First-principles data

amorphous Si3N4 slab bearing 4.3 NH2 and 4.3 NH per square nanometer of surface, etch step (*N)2SiF2 + HF(g) → (*N)SiF3 + *NH (HF breaking the Si-N back bond, with a neighbouring group of the surface as the proton's relay; once the site has reacted with 1 HF), at the Si that starts bonded to F at 1.59, F at 1.60, N at 1.72 and N at 1.73 Å, whose 1.73 Å bond breaks, 1.16 nm² cell
functional: HSE06-D3(BJ)//r2SCAN+rVV10
remark: not checked against measurements; its edge-sharing tetrahedra may be unusually reactive; one patch of a glass that a learned potential made; one site of one small amorphous model; the surface is metastable, as it has a lower form
reaction energy (from the separated reactants to the product): -1.24 eV

amorphous oxide of Ga and Zn in the atomic ratio 5:1, Ga atom (bonded to 5 O; 3.08 Å from the defect) at interstitial H (charge -1; as H on metal; nearest metals Zn at 1.7 Å, Ga at 1.7 Å, Zn at 2.8 Å, Ga at 3.1 Å and Ga at 3.1 Å)
functional: HSE06 on r2SCAN geometries
remark: such values missed their lab check; a learned potential made the glass; usually not the lowest form at this charge
quadrupole coupling C_Q of ⁷¹Ga: -18.3 MHz

Rh(hfac)(CO)2* → Rh(CF3C(O)CC(CF3)O)(CO)2* + H* on Rh(211) + 5.6 O/nm², 1.78 nm² cell, hfac: hexafluoroacetylacetonate
functional: r2SCAN+rVV10//rev-vdW-DF2
remark: the same calculation in rev-vdW-DF2 missed its lab check on clean surfaces' barriers; the slab's lower magnetic state isn't used
activation barrier from the adsorbed reactant: 1.41 eV
energy of the transition state relative to the gas-phase reactant: -1.34 eV

GaN, zinc–iron complex (Zn_{Ga}–Fe_{Ga}), net spin 4 μB at charge 0 and 5 μB at charge -1, in a metastable form at charge 0
functional: HISS
mass-weighted displacement ΔQ between the charge states (0/-1): 2.02 amu^½ Å
largest displacement of an atom between the charge states (0/-1): 0.20 Å

monoclinic Ga2O3, titanium–germanium complex (Ti_{Ga}–Ge_{Ga}), charge +1, spin 1/2, on the Ga site with 4 O at a mean 1.84 Å and the Ga site with 6 O at a mean 2.00 Å, about C1 symmetry, nucleus: Ga with 4 O at 1.83 to 1.87 Å, 3.43 Å from the atom with the most spin
functional: DD-PBE0 on HSE06 geometries
quadrupole coupling eQVzz/h of ⁶⁹Ga: 15.2 MHz
net spin on the atom (in its Voronoi cell): 0.001 electrons

reaction Si2Cl6* → 2 SiCl3* on Si-terminated IrSi(011) (axes b < a < c) precovered with 5.1 F per nm², 1.57 nm² cell
functional: RPBE//rev-vdW-DF2
remark: only an estimate, as no saddle converged; the reactant is unbound in this method, so this means little
activation barrier from the adsorbed reactant: 2.99 eV

Sb2Te3 in R-3m, tetradymite structure, in tension along [2-1-10], other stresses relaxed
functional: r2SCAN+rVV10
true tensile stress (at 1% tensile strain): 0.57 GPa
true tensile stress (at 2.5% tensile strain): 1.34 GPa
true tensile stress (at 5% tensile strain): 2.51 GPa

hydroxylated monoclinic HfO2 (-111) facet with 2.3 terminal OH and 2.3 μ-OH groups per nm², C atom (bonded to 3 H and N) of intact adsorbed MeNH2, coverage 0.76 per nm²
functional: r2SCAN+rVV10
bond length C-H: 1.09 Å
bond length C-N: 1.47 Å
height above the adsorbate-free surface's top heavy atom: 1.5 Å